Simulation summary

Formula & System & Theory & Remark & Quadrupole coupling C_Q of ¹⁷O [MHz] \\
\hline
amorphous InGaZnO$_{4}$ cooled from the melt at 270 K/ps & O atom (bonded to 2 Ga and 1 Zn at 1.81 to 1.98 Å), quenched sample no. 7, free of defects & HSE06 on r²SCAN geometries & such values missed their lab check; a learned potential made the glass & 5.71 \\